Simulation summary

crystal  symmetry  system  method  remark  ²⁷Al nuclear quadrupole coupling constant (NQCC) [MHz]  EFG asymmetry parameter η  net unpaired spin inside the atomic Voronoi polyhedron [electrons]  spin-up minus spin-down s occupation in the atom's PAW sphere [electrons]  p contribution to the site's PAW-sphere spin magnetisation [electrons]  d-orbital spin population in the atom's PAW sphere [electrons]
w-AlN  -  titanium-hydrogen pair (Ti<sub>Al</sub>–H<sub>i</sub>), charge -2, spin 1, about Cs symmetry, nucleus: Al with 4 N at 1.80 to 1.91 Å, 3.15 Å from the atom with the most spin, mean of 2 alike  HSE06  -  -6.39  0.53  0.009  0.003  0.003  0.001
α-Al2O3  R-3c  Y on Al's site next to interstitial O, charge -1, spin 1/2, about C1 symmetry, nucleus: Al with 7 O at 1.85 to 2.13 Å, 2.0 Å from the atom with the most spin  HSE06  this charge is never the stable one  2.98  0.45  -0.007  -0.003  -0.003  -0.001